formula; system; method; valence band maximum below the vacuum level [eV]
PtS₂; isolated sheet, with the lattice vectors of PtSe₂; GGA-PBE; 6.23